Ba2BiTaO6 [P4/mmm] | r2SCAN | mean atomic volume: 15.8 A^3/atom
monoclinic Ge₃Sb₂Se₃Te₃ [C2/m], +0.8% biaxial strain in the (001) plane | MACE-MPA-0 (machine-learned potential) | mean atomic volume: 28.0 A^3/atom
monoclinic ordered Hf₀.₇₅Zr₀.₂₅S₂ [C2/m], -1.5% biaxial strain in the (100) plane | PBE+D3(BJ) | calculated direct band gap: 0.804 eV
wurtzite GaN [P63mc] | HSEsol | calculated direct band gap: 2.925 eV [lab value: band gap = 3.4 eV (2H)]